First-principles data

According to transition-state theory on optB88-vdW//r²SCAN+rVV10, Co(CO)3(NO) adsorbed on bare TiN(100) (1.16 nm² cell, gas at 10 Pa) (remark: not checked against measurements; its electronic state is in doubt; the adsorbed molecule has a nearly broken bond) has a log10 of the equilibrium fractional coverage by the intact molecule, ignoring reactions (250 °C) of 0.0. At the transition-state theory on ωB97M-V//r²SCAN+rVV10 level, H2 adsorbed on non-crystalline HfO2 with 6.7 OH nm⁻², on which O-H* + MoOF4 → O-MoOF3* + HF has taken place (1.19 nm² supercell, gas pressure 10 Pa) (remark: not checked against measurements; one patch of a glass that a learned potential made; the precursor's own reaction is doubtful) shows a log10 of the equilibrium fractional coverage by the intact molecule, ignoring reactions (250 °C) of -7.8. According to transition-state theory on optB88-vdW//r²SCAN+rVV10, bis(ethylcyclopentadienyl)ruthenium adsorbed on a full inhibitor layer of (dimethylamino)trimethylsilane (bound by SiMe3(NMe2) → SiC5H14N* + ½ H2; 1.9 per nm²), less one molecule per cell, on clean Cu(110) (1.08 nm² supercell, gas pressure 10 Pa) (remark: not checked against measurements; with estimated vibrations) has a log10 of the equilibrium fractional coverage by the intact molecule, ignoring reactions (250 °C) of -0.1. At the transition-state theory on optB88-vdW//r²SCAN+rVV10 level, dicarbonyl(cyclopentadienyl)cobalt adsorbed on a full inhibitor layer of bis(dimethylamino)dimethylsilane (bound by SiMe2(NMe2)2 + H* → SiC4H12N* + C2H7N; 2.1 per nm²), less one molecule per cell, on non-crystalline SiO2 with 4.1 surface OH groups per square nanometer (1.45 nm² supercell, gas pressure 10 Pa) (remark: not checked against measurements; one patch of a glass that a learned potential made; the reference layer relaxed to a lower form; the slab has a lower form; with estimated vibrations) shows a log10 of the equilibrium fractional coverage by the intact molecule, ignoring reactions (250 °C) of -5.6. According to transition-state theory on optB88-vdW//r²SCAN+rVV10, MoO2Br2 adsorbed on a full inhibitor layer of aniline (bound by aniline → C6H6N* + ½ H2; 2.7 per nm²), less one molecule per cell, on clean W(110) (1.48 nm² supercell, gas pressure 10 Pa) (remark: not checked against measurements; with estimated vibrations) has a log10 of the equilibrium fractional coverage by the intact molecule, ignoring reactions (400 °C) of 0.0. According to transition-state theory on optB88-vdW//r²SCAN+rVV10, (cyclopentadienyl)tris(dimethylamido)hafnium adsorbed on a full inhibitor layer of butyl(dimethylamino)dimethylsilane (bound by SiMe2(nBu)(NMe2) → SiC8H20N* + ½ H2; 1.9 per nm²), less one molecule per cell, on clean Ru(0001) (1.57 nm² supercell, gas pressure 10 Pa) (remark: not checked against measurements; with estimated vibrations) has a log10 of the equilibrium fractional coverage by the intact molecule, ignoring reactions (250 °C) of -2.0.